Q: What does PBEsol give for Pt4NiAg(110) (space group P4/mmm) (3.9 Å film)?
A: The average nearest-neighbour interatomic distance is 2.603 Å, the z_max − z_min of the slab's atomic positions is 2.064 Å and the smallest interatomic separation is 2.497 Å.

Q: What does r2SCAN give for L21 ZrPd2In(110) (6.9 Å film)?
A: The average nearest-neighbour interatomic distance is 2.764 Å, the z_max − z_min of the slab's atomic positions is 4.699 Å and the smallest interatomic separation is 2.734 Å.

Q: What does PBEsol give for a (001)-oriented film of HfNb2Ge (about 8 Å thick (on the ordered crystal's own axes), with Zr for the outermost Nb)?
A: The average nearest-neighbour interatomic distance is 2.724 Å, the thickness between the outermost atoms is 6.527 Å and the separation between a replacement atom and the closest atom in the rest of the thin film is 2.751 Å.

Q: What does HSE06 give for KClF2(11-20) (space group R-3m) (8.6 Å film)?
A: The average nearest-neighbour interatomic distance is 2.038 Å, the z_max − z_min of the slab's atomic positions is 6.482 Å and the smallest interatomic separation is 1.846 Å.

Task: estimate the HSE06 result for ZnAlNO(100) (space group Pca21) (11.0 Å film).
Answer: average nearest-neighbour interatomic distance 1.828 Å, z_max − z_min of the slab's atomic positions 9.317 Å and smallest interatomic separation 1.747 Å

Q: What does PBEsol give for the (100) surface of Rh3CuGa4 (space group I4/mmm) (6.0 Å film)?
A: The average nearest-neighbour interatomic distance is 2.549 Å, the z_max − z_min of the slab's atomic positions is 4.236 Å and the smallest interatomic separation is 2.499 Å.

Task: estimate the r2SCAN result for the (001) surface of La3IrPt (space group C2/m) (9.4 Å film).
Answer: average nearest-neighbour interatomic distance 2.849 Å, z_max − z_min of the slab's atomic positions 6.838 Å and smallest interatomic separation 2.741 Å

Q: What does HSE06 give for the (010) surface of Ca2AlTaO6 (space group P21/c) (10.8 Å film)?
A: The average nearest-neighbour interatomic distance is 1.957 Å, the z_max − z_min of the slab's atomic positions is 10.16 Å and the smallest interatomic separation is 1.756 Å.

Q: What does PBEsol give for a (010)-oriented film of IrRhAl4 (about 7 Å thick (on the ordered crystal's own axes), with Ni for the outermost Al)?
A: The average nearest-neighbour interatomic distance is 2.416 Å, the thickness between the outermost atoms is 5.093 Å and the separation between a replacement atom and the closest atom in the rest of the thin film is 2.353 Å.

Q: What does r2SCAN give for Mg4ZrAg5(110) (space group P4/mmm) (4.5 Å film)?
A: The average nearest-neighbour interatomic distance is 2.815 Å, the z_max − z_min of the slab's atomic positions is 2.698 Å and the smallest interatomic separation is 2.789 Å.

Task: estimate the r2SCAN result for YSc4Pd5(110) (space group P4/mmm) (4.7 Å film).
Answer: average nearest-neighbour interatomic distance 2.662 Å, z_max − z_min of the slab's atomic positions 2.619 Å and smallest interatomic separation 2.624 Å

Q: What does r2SCAN give for Pt3Ag5(110) (space group P4/mmm) (9.9 Å film)?
A: The average nearest-neighbour interatomic distance is 2.788 Å, the z_max − z_min of the slab's atomic positions is 8.277 Å and the smallest interatomic separation is 2.673 Å.

Q: What does r2SCAN give for Pt2B(010) (space group Fddd) (10.7 Å film)?
A: The average nearest-neighbour interatomic distance is 2.140 Å, the z_max − z_min of the slab's atomic positions is 9.025 Å and the smallest interatomic separation is 2.080 Å.

Q: What does r2SCAN give for the (11-20) surface of W2C (space group P-31m) (5.2 Å film)?
A: The average nearest-neighbour interatomic distance is 2.056 Å, the z_max − z_min of the slab's atomic positions is 3.809 Å and the smallest interatomic separation is 2.040 Å.

Task: estimate the r2SCAN result for Ba4AuAg2(010) (space group C2/m) (12.0 Å film).
Answer: average nearest-neighbour interatomic distance 3.142 Å, z_max − z_min of the slab's atomic positions 9.998 Å and smallest interatomic separation 2.864 Å

Q: What does PBEsol give for a (100)-oriented film of ScRhPtIn (about 11 Å thick, with Sn for the outermost In)?
A: The average nearest-neighbour interatomic distance is 2.714 Å, the thickness between the outermost atoms is 8.999 Å and the separation between a replacement atom and the closest atom in the rest of the thin film is 2.722 Å.